First-principles data

[DFT-r2SCAN] Mg₂Hf₄Zr [Cmmm]: number of electrons in occupied 5d states per Hf atom = 3.1, normalized first moment of the occupied Hf 5d projected density of states about E_F = -1.61 eV, number of electrons in occupied 4d states per Zr atom = 3.2, normalized first moment of the occupied Zr 4d projected density of states about E_F = -1.35 eV
[DFT-r2SCAN] Ag₅SbO₄ [C2/m]: number of electrons in occupied 4d states per Ag atom = 9.9, normalized first moment of the occupied Ag 4d projected density of states about E_F = -3.70 eV, number of electrons in occupied 5s states per Sb atom = 0.7, normalized first moment of the occupied Sb 5s projected density of states about E_F = -9.36 eV, number of electrons in occupied 5p states per Sb atom = 1.1, normalized first moment of the occupied Sb 5p projected density of states about E_F = -6.07 eV